First-principles data

Compound; Space group; Method; Lowest Γ-point phonon frequency excluding acoustic modes (imaginary reported as negative) [cm-1]
Mg2PdZn; P4/mmm; GGA-PBEsol; 98.40